At the transition-state theory on RPBE//r2SCAN+rVV10 level, the reaction SiHCl3(g) → SiHCl2* + Cl* (dissociative adsorption; the two halves go to the two atoms of one dimer) at whichever two nearby dimer atoms give the lowest path (bare Si and bare Si) on clean silicon (001) 2×1 surface under an equibiaxial in-plane strain of +3.0% (2.51 nm² cell) (remark: r2SCAN+rVV10 missed its lab check on barriers; a barrierless path may exist) shows a log10 of the rate of crossing the barrier in s⁻¹ (from the gas at 1 Torr, per free site, 400 °C) of -2.1, a log10 of the rate of crossing the barrier in s⁻¹ (from the gas at 1 Torr, per free site, 600 °C) of -1.3, a log10 of the rate of crossing the barrier in s⁻¹ (from the gas at 1 Torr, per free site, 800 °C) of -0.8 and a log10 of the rate of crossing the barrier in s⁻¹ (from the gas at 1 Torr, per free site, 1000 °C) of -0.4.